Simulation summary

Calculations on palladium substituting for hafnium in monoclinic hafnium oxide (charge +1, spin 1/2, about C1 symmetry, nucleus: Hf with 7 O at 2.03 to 2.33 Å, 2.33 Å from the atom with the most spin) with r2SCAN on HSE06 geometries (remark: hardly checked against measurements for such a metal; the isotropic part lacks core polarization) yield a Hf-177 isotropic HFCC of -12.3 MHz and an axial part (A∥ − A$_{iso}$)/2 of the ¹⁷⁷Hf hyperfine tensor of -0.57 MHz.